First-principles data

| Crystal | Space group | Case | Functional | Remark | Average electron effective mass [m0] | experiment |
|---|---|---|---|---|---|---|
| Nb₂TaK₃O₉ | Cm, no. 8 | (001) in-plane biaxial strain of +1% | PBEsol | - | 0.48 | - |
| hexagonal GaInO₃ | P6₃/mmc, no. 194 | at 3 gigapascals | r2SCAN | - | 0.23 | - |
| K₂PO₃F | Pnma, no. 62 | uniaxial strain ∥ [100]: +2.4% | PBEsol | - | 0.53 | - |
| Pb3Ti2O7 | I4/mmm | on the lattice of Pb3Zr2O7 | r2SCAN | - | 0.92 | - |
| NbZrSrKO₆ | F4̄3m, no. 216 | - | PBEsol | - | 0.47 | - |
| Hf2Zr3O10 | I4/mmm | +1.2% biaxial strain in the (001) plane | PBEsol | - | 0.81 | - |
| LaLiSb₂O₇ | I4̄m2, no. 119 | (001) in-plane biaxial strain of -4.5% | SCAN | - | 0.31 | - |
| PbSn5C6 | P3m1 | - | PBEsol+D3 | - | 0.07 | - |
| Ga₄Al₂P₃As₃ | P1, no. 1 | - | r2SCAN | doubtful | 0.38 | - |
| Sn₃Ge₃Si₆N₁₆ | P1, no. 1 | (010) in-plane biaxial strain of -2.25% | PBEsol | - | 0.35 | - |
| scheelite WSrO₄ | I4₁/a, no. 88 | - | PBEsol | - | 2.92 | - |
| ordered Si₀.₅Ge₂.₅N₄ | Pm, no. 6 | (010) in-plane biaxial strain of +1.5% | LDA | - | 0.30 | - |
| orthorhombic TiBaO₃ | - | (010) in-plane biaxial strain of -1.5% | GLLB-SC | - | 0.86 | unstrained TiBaO3 (P4mm): electron mass 6.5 m_e |
| GaAlP2 | P-4m2 | -1.6% biaxial strain in the (100) plane | PBEsol | - | 0.33 | - |
| AlB₃N₃P | Imm2, no. 44 | - | r2SCAN | - | 0.53 | - |
| PdSeO₄ | C2/c, no. 15 | [100]–[010] shear strain: +1.2% | PBE | - | 1.77 | - |